Simulation summary

| crystal | space group | system | theory | result |
|---|---|---|---|---|
| In5NAs4 | R3m | - | r²SCAN | a-axis length 4.172 angstrom; c 51.27 angstrom; ρ 5.723 g/cc; average nearest-neighbor distance 2.497 angstrom |
| CsKNa2S2 | P4mm | - | r²SCAN | a-axis length 4.693 angstrom; c 7.702 angstrom; ρ 2.761 g/cc; average nearest-neighbor distance 3.020 angstrom |
| TaAu2 | P21/m | - | r²SCAN | a-axis length 4.206 angstrom; b lattice parameter 4.084 angstrom; c 6.413 angstrom; ρ 18.35 g/cc; average nearest-neighbor distance 2.850 angstrom; average nearest-neighbor distance around Au (CN = 12) 2.910 angstrom |
| ordered Hf0.5Ti0.5Au | P4mm | pressurized to 5 GPa | r²SCAN | a-axis length 3.379 angstrom; c 6.140 angstrom; ρ 14.69 g/cc; average nearest-neighbor distance 2.764 angstrom; shortest Hf–X distance (X in the first shell) 2.805 angstrom; d_max from Hf to its first coordination shell 3.379 angstrom |